First-principles data

A-type La2O3, Al_La-Si_La, charge -1, C1 symmetry / HSE06 at r2SCAN's lattice (remark: the structure may be metastable in r2SCAN) / mean separation of the defect's silicon atom from 2 neighbouring oxygen atoms 1.711 Å / mean separation of the defect's aluminum atom from 4 neighbouring oxygen atoms 1.793 Å